With r²SCAN+rVV10, we obtain for the reaction O-H* + Ru(EtCp)(NC4H4) → O-Ru(EtCp)* + pyrrole (Ru(EtCp)(NC4H4) = (ethylcyclopentadienyl)(pyrrolyl)ruthenium) on methylated amorphous SiO₂ with 2.8 Si-CH₃/nm² and 1.4 OH/nm² (model of SiOCH) (A = 1.45 nm² per cell) (remark: one patch of a glass that a learned potential made; the slab may have a lower form) a lower bound on the imaginary frequency along the reaction coordinate at the transition state of 122 cm⁻¹ and a zero-point energy correction to the transition-state energy relative to the separated reactants of 0.03 eV.